Simulation summary

Calculations on the reaction CH3CH2I* → CH3CHI* + H* on Mo(110) precovered with 4.5 N(CH3)2 per nm² (1.12 nm² cell) with optB88-vdW//rev-vdW-DF2 (remark: the same calculation in rev-vdW-DF2 missed its lab check on clean surfaces' barriers; the program warned about an electronic state; the layer rearranges into a higher form than its reference, and a lower one may exist; a reactant or product has no intact minimum; further bonds break past the saddle) yield a forward barrier E$_a$,fwd, referenced to the adsorbed reactant of 2.03 eV.

With RPBE//rev-vdW-DF2, we obtain for decomposition of adsorbed (CH₃)₂NNH₂ to adsorbed N(CH₃)₂ and adsorbed NH₂ on Ir(111) with 7.8 preadsorbed Cl atoms per nm² (slab area 1.03 × 10⁻¹⁴ cm² per cell) (remark: the barrier may be too high, as the path starts above the reactants' lowest state; the saddle has no imaginary mode on a rigid slab; the layer rearranges into a higher form than its reference, and a lower one may exist; the search may have missed a lower arrangement of the layer; the reactant is unbound in this method, so this means little) a forward barrier E$_a$,fwd, referenced to the adsorbed reactant of 1.59 eV.

With optB88-vdW//rev-vdW-DF2, we obtain for Si$_2$H$_6$* → SiH$_3$SiH$_2$* + H* on Cl-precovered Ni/Si-terminated NiSi(111) (6.9 Cl/nm²) (supercell area of 1.16 nm²) (remark: the same calculation in rev-vdW-DF2 missed its lab check on clean surfaces' barriers; the surface itself rearranges) a forward barrier E$_a$,fwd, referenced to the adsorbed reactant of 0.47 eV.

Calculations on the reaction HCHO* → HCO* + H* on Rh(111) precovered with 1.9 acac per nm² (1.57 nm² cell, acac: acetylacetonate) with RPBE//rev-vdW-DF2 yield a forward barrier E$_a$,fwd, referenced to the adsorbed reactant of 0.14 eV and a reverse activation energy relative to the separately adsorbed products of 0.46 eV.

Calculations on the reaction CH3OH* → CH3* + OH* on Ru(0001) precovered with 2.9 PF3 per nm² (1.02 nm² cell) with r2SCAN+rVV10//rev-vdW-DF2 (remark: the same calculation in rev-vdW-DF2 missed its lab check on clean surfaces' barriers; the program warned about an electronic state) yield a forward barrier E$_a$,fwd, referenced to the adsorbed reactant of 1.69 eV, a reverse activation energy relative to the separately adsorbed products of 2.66 eV, a transition-state level on the energy profile, with the gas-phase reactant as zero of 0.61 eV and a ΔE$_a$,app (covered − clean), with gas-phase reference states of -0.29 eV.